Simulation summary

* unsupported (100) nanosheet comprising 6 cationic layers of orthorhombic Pca21-ZrO₂, polar axis c, 1×2 cell, bare, doped with 2 Gd for Zr and 1 O vacancy per 51 Å² cell, dopants in the middle layers: r2SCAN on r2SCAN+rVV10 geometries (remark: not checked against measurements; the doped film is only metastable) E_sol vs. Gd₂O₃ (bixbyite, consumed) and ZrO₂ (monoclinic, released) 0.682 eV per Gd, absolute value of the change in the vacuum potential jump on dopant incorporation 0.33 eV
* a free-standing (001) film of 6 cation layers cut from polar orthorhombic (Pca21) Hf0.5Zr0.5O2, polar axis c, Hf and Zr in alternate planes, 1×2 cell, with 2 × (OH⁻ added on the positive face and H⁺ added on the negative face), doped with 2 Gd for Hf and 1 O vacancy per 53 Å² cell, dopants in the middle layers: one-shot HSE06 on r2SCAN+rVV10 orbitals and geometries (remark: not checked against measurements; the doped film is only metastable) E_sol vs. Gd₂O₃ (bixbyite, consumed) and HfO₂ (monoclinic, released) 0.032 eV per Gd